First-principles data

cubic diindium trioxide, (Va_In + N_O) complex, charge +4, C1 symmetry, local vibrational mode: the 4th highest of 6 found about its light atoms
functional: r2SCAN
remark: further local modes may be missing
mode kinetic energy fraction on the defect N: 0.74
squared amplitude of the normalised mass-weighted eigenvector on one O atom at a distance of 1.23 Å from the defect N: 0.09
squared amplitude of the normalised mass-weighted eigenvector on one O atom at a distance of 1.30 Å from the defect N: 0.09
squared amplitude of the normalised mass-weighted eigenvector on one O atom at a distance of 1.24 Å from the defect N: 0.08
angle between ⟨100⟩ and the displacement of the defect N atom: 22 deg

elemental silicon, (H_i + H_i) complex, charge 0, nearly D2d symmetry, local vibrational mode: the highest of 4, mainly a stretch of H-H
functional: r2SCAN
fraction of the mode's kinetic energy on one of the two H atoms of the defect: 0.50
fraction of the mode's kinetic energy on the other of the two defect H atoms: 0.50
vibration angle from a ⟨100⟩ direction for the other defect H atom: 5 deg

cubic boron monoarsenide (F-43m, cubic), (H_i + H_i) complex, charge 0, C3v symmetry, local vibrational mode: the 4th highest of 6, 2-fold degenerate
functional: r2SCAN
remark: the cell may be too small; may lie within the host's longitudinal optical band
mode KE fraction carried by the defect H closest to As: 0.26
fraction of the mode's kinetic energy on a B atom 1.18 Å from the defect's H atom: 0.25
normalized kinetic energy distribution (KED) weight of the B atom contributing most to the mode out of 3 nearby: 0.10
fractional contribution of a nearby boron atom to the kinetic energy of the mode (2nd highest of 3 such contributions): 0.10
fractional contribution of a nearby boron atom to the kinetic energy of the mode (3rd highest of 3 such contributions): 0.10

wurtzite BeO (P63mc), interstitial H, charge -1, C3v symmetry, local vibrational mode: the highest of 2, 2-fold degenerate
functional: r2SCAN
mode kinetic energy fraction on the defect H: 0.97